[RPBE//r2SCAN+rVV10] hydroxylated (101) face of α-cristobalite (SiO₂) bearing 4.9 Q³ silanols per nm², etch step (*O)3Si(CH3) + CF3(g) → (*O)3Si(CH2•) + CHF3(g) (CF3• taking H), 1.63 nm² supercell (remark: not checked against measurements): binding energy of the reactant to the surface (negative if bound) = 0.16 eV, ΣE(isolated products) − ΣE(isolated reactants) = -0.06 eV, reaction energy ΔE_r (free reactants to adsorbed products, desorption excluded) = 0.07 eV, energy required to desorb the volatile reaction product = -0.13 eV